Computed values

Ba₂SrCl₆ (barium strontium chloride) (Immm) / DD-r²SCANH with spin-orbit coupling / calculated band gap: 8.54 eV
Hf₅Zr₄C (hafnium zirconium carbide) (P-3m1), NM calculation / r²SCAN / density ρ: 10.00 g/cm3 / cohesive energy E_c: 6.39 eV atom⁻¹ / total DOS at the Fermi energy: 1.14 per eV per atom
Heusler YCu2In (Fm-3m) / r²SCAN / density ρ: 7.66 g/cm3 / decomposition energy ΔE_d (compound minus competing phases): 42 meV atom⁻¹ / cohesive energy E_c: 3.94 eV atom⁻¹ / total DOS at the Fermi energy: 0.33 per eV per atom
CsSb₄O₆I (P6/mmm) / r²SCAN+rVV10 / average volume per atom: 23.1 A^3/atom